| compound | case | theory | remark | result |
|---|---|---|---|---|
| HCl-mediated Sn–O bond scission in the SnO2 model cluster SnF3-OSn(OH)3 in water | 3 further explicit waters, etchant at 1 mol/L, its parts already together, a path on which the metal first binds the new group | r2SCAN-D4/SMD//B3LYP-D4 | this method missed its lab check; the change with temperature is unreliable; the metal has fewer neighbors than in many solids, so may react far more easily than its film; the metal may hold too few waters; ωB97M-V's barriers on metals are below measured ones; forms with a further bridge, which can be much lower, were left out | log10 of the Eyring rate per bond in s⁻¹ (80 °C, 1 mol/L of preassociated etchant) 2.7 |
| OH⁻ attack on Si(SiH3)3–Cl (molecular model of silicon after a halogen etch) in water with rupture of the Si–Cl bond | 6 further explicit waters, etchant at 1 mol/L, direct path with no adduct | LC-ωPBE-D3(BJ)/SMD//B3LYP-D4 | this method missed its lab check; the change with temperature is unreliable; rough, as its top isn't a saddle | log10 of the Eyring rate per bond in s⁻¹ (80 °C, 1 mol/L of etchant) 7.3 |
| the aqueous oxidation of the Si-Ge bond of SiH(GeH3)2-GeH3 (a cluster model of SiGe) by H2O2 with HCl | 3 further explicit waters, etchant at 1 mol/L, its parts already together, one-step oxidation | ωB97M-V/C-PCM//B3LYP-D4 | this method missed its lab check; the change with temperature is unreliable; ωB97M-V's barriers for Ge and SiGe are far above those from measured etch rates | log10 of the Eyring rate per bond in s⁻¹ (80 °C, 1 mol/L of preassociated etchant) -11.0 |
| reaction of OH⁻ with SiF3-SiH2CH3 in water breaking the Si-Si bond (cluster model of carbon-doped Si) | 3 further explicit waters, etchant at 1 mol/L, associative path | LC-ωPBE-D3(BJ)/SMD//B3LYP-D4 | this method missed its lab check; the change with temperature is unreliable | log10 of the Eyring rate per bond in s⁻¹ (80 °C, 1 mol/L of etchant) -4.2 |
| aqueous-phase Si–N bond breaking by H3PO4 in silicon nitride modeled by the SiF3-N(SiH3)2 cluster | 4 further explicit waters, etchant at 1 mol/L, associative path | r2SCAN-D4/SMD//B3LYP-D4 | this method missed its lab check; the change with temperature is unreliable; ωB97M-V's Si-N barriers are far below those from measured etch rates | log10 of the Eyring rate per bond in s⁻¹ (80 °C, 1 mol/L of etchant) 7.5; log10 of the Eyring rate per bond in s⁻¹ (160 °C, 1 mol/L of etchant) 6.5 |
| Si-O bond breaking by acid hydrolysis (H3O⁺, aqueous) in the Si(OSiH3)(OH)2-OSiH3 cluster model of SiO2 | 4 further explicit waters, etchant at 1 mol/L, associative path | r2SCAN-D4/SMD//B3LYP-D4 | this method missed its lab check; the change with temperature is unreliable; probably too high, as the hydronium must stay beside the bond | log10 of the Eyring rate per bond in s⁻¹ (80 °C, 1 mol/L of etchant) -0.4; log10 of the Eyring rate per bond in s⁻¹ (160 °C, 1 mol/L of etchant) 0.3 |
| the aqueous cleavage of the Si-N bond of SiF2-NH in the ring SiF2NH(SiH2NH) (a cluster model of silicon nitride) by water (helped by H3PO4) | 3 further explicit waters, etchant at 1 mol/L, associative path | r2SCAN-D4/SMD//B3LYP-D4 | this method missed its lab check; the change with temperature is unreliable; another path, with a much lower barrier, may be taken instead; ωB97M-V's Si-N barriers are far below those from measured etch rates | log10 of the Eyring rate per bond in s⁻¹ (80 °C, 1 mol/L of etchant) 5.9; log10 of the Eyring rate per bond in s⁻¹ (160 °C, 1 mol/L of etchant) 6.9 |
| cleavage of the B–N bond between B(NH2)(OH) and NHB(NH2)2 by HF and H3O⁺ (aq), cluster model of BN | 3 further explicit waters, etchant at 1 mol/L, its parts already together, associative path | ωB97M-V/SMD//B3LYP-D4 | this method missed its lab check; probably overstates the barrier, as another protonated group would leave first; rough, as its top isn't a saddle | log10 of the Eyring rate per bond in s⁻¹ (25 °C, 1 mol/L of preassociated etchant) 1.0 |
| H3PO4-mediated Al–N bond scission in the AlN model cluster AlCl2(H2O)-NHAl(OH)2(H2O) in water | 3 further explicit waters, etchant at 1 mol/L, a path on which the metal first binds the new group | r2SCAN-D4/SMD//B3LYP-D4 | this method missed its lab check; the change with temperature is unreliable; the metal has fewer neighbors than in many solids, so may react far more easily than its film; the metal may hold too few waters; ωB97M-V's barriers on metals are below measured ones; forms with a further bridge, which can be much lower, were left out | log10 of the Eyring rate per bond in s⁻¹ (80 °C, 1 mol/L of etchant) 5.3; log10 of the Eyring rate per bond in s⁻¹ (160 °C, 1 mol/L of etchant) 6.8 |
| NH3-assisted hydrolysis of the Ge–Si bond in the SiGe cluster model Ge(SiH3)3-SiH3 in aqueous solution | 3 further explicit waters, etchant at 1 mol/L, direct path with no adduct | ωB97M-V/C-PCM//B3LYP-D4 | this method missed its lab check; the change with temperature is unreliable; ωB97M-V's barriers for Ge and SiGe are far above those from measured etch rates | log10 of the Eyring rate per bond in s⁻¹ (80 °C, 1 mol/L of etchant) -16.7 |
| the aqueous cleavage of the Si-O bond of Si(OH)2F-OSi(OH)3 (a cluster model of SiO2) by acid hydrolysis with H3O⁺ | 4 further explicit waters, etchant at 1 mol/L, associative path | ωB97M-V/C-PCM//B3LYP-D4 | this method missed its lab check; the change with temperature is unreliable; probably too high, as the hydronium must stay beside the bond | log10 of the Eyring rate per bond in s⁻¹ (80 °C, 1 mol/L of etchant) -0.4; log10 of the Eyring rate per bond in s⁻¹ (160 °C, 1 mol/L of etchant) -0.3 |
| wet-etch step in which aqueous OH⁻ breaks the In-O bond of the In2O3 cluster model InCl2(H2O)-OIn(OH)2(H2O) | 3 further explicit waters, etchant at 1 mol/L, hydrolysis | ωB97M-V/C-PCM//B3LYP-D4 | this method missed its lab check; the change with temperature is unreliable; the metal has fewer neighbors than in many solids, so may react far more easily than its film; the metal may hold too few waters; ωB97M-V's barriers on metals are below measured ones; forms with a further bridge, which can be much lower, were left out | log10 of the Eyring rate per bond in s⁻¹ (80 °C, 1 mol/L of etchant) 8.0 |